At the TASK level, an N vacancy near the interface of Si3N4 on GaN(1-100) (4.1 Å into the amorphous Si3N4 from interface 2, at a site bonded to 3 Si) (remark: one site in one model; shallow levels aren't counted) shows a sole stable charge state within the GaN band gap of 1 e.